First-principles data

- reaction Rh(C2H4)2(Cp)* → Rh(C2H4)2* + (Cp)* on Rh(211) precovered with 7.9 NH per nm², 1.78 nm² cell: rev-vdW-DF2 (remark: this method missed its lab check on clean surfaces' barriers; any barrier to entering the layer is left out) apparent activation energy relative to the gas-phase reactant 0.09 eV
- α-cristobalite SiO2(101) with 4.9 single silanols per nm², band of the Si-O stretch of O bonded to Hf and Si (mixed with the Hf-O stretch of O bonded to Hf and Si; one mode per cell) at the reacting site after the step O-HfBr3* + H2O → O-HfBr2(OH)* + HBr (earlier: HfBr4 binds at O-H and loses Br as HBr), 1.6 nm² cell: r²SCAN+rVV10 (remark: not checked against measurements; the product may have lower forms) infrared intensity I_⊥ (per cell, field perpendicular to the surface plane) 510 km/mol
- RuO3(OH)* → RuO4* + H* on Al/Ru-terminated RuAl(110): optB88-vdW//rev-vdW-DF2 (remark: the same calculation in rev-vdW-DF2 missed its lab check) forward barrier E_a,fwd, referenced to the adsorbed reactant 0.88 eV
- bond scission in SiH3CH3* giving CH3* and SiH3* on the Si-terminated (10-12) facet of TaSi2 bearing 11.8 Si adatoms per nm², 1.53 nm² cell: harmonic transition-state theory on RPBE//rev-vdW-DF2 lg(k_rev/s⁻¹) at 300 °C, site-normalised, unit coverages -12.6, log10 of the reactive sticking coefficient at 300 °C -19.1
- the aqueous cleavage of the Si-C bond of Si(OH)3-CH2F (a cluster model of a low-k film, as made or after a plasma) by OH⁻, 3 further explicit waters, etchant at 1 mol/L, associative path: r²SCAN-D4/SMD//B3LYP-D4 (remark: this method missed its lab check; the change with temperature is unreliable) base-10 logarithm of the per-bond Eyring rate in s⁻¹ at 80 °C and an etchant concentration of 1 mol L⁻¹ -3.0
- non-crystalline TiSi2O6, one CO molecule, at one cell's bottleneck, in a ring of 3 Ti, 4 Si and 7 O atoms, centred 2.13 Å from the nearest atom of the undisturbed glass, closest contact C to O 2.46 Å: r²SCAN+rVV10 (remark: not checked against measurements; a learned potential made the glass) permeation activation energy E_P (maximum along the most favorable pathway through the glass, measured from the free gas) 1.07 eV, zero-point contribution to the permeation barrier 0.06 eV
- monoclinic HfO2, substitutional silicon on the hafnium site next to substitutional tungsten on the hafnium site, net spin 2 μB at charge 0 and 1 μB at charge -1, in a metastable form at charge -1: r²SCAN (remark: such energies were too low in their lab check) Franck-Condon photoionization energy for electron release from charge -1 1.37 eV
- extra Bi atom in porous organosilicate dielectric (SiCOH) with 2 CH3 : 3 Si, charge 0, mean over cells: HSE06 on r²SCAN geometries (remark: not checked against measurements; the glass is a bond-switching model) barrier for 10 Å migration out of its deepest site 0.16 eV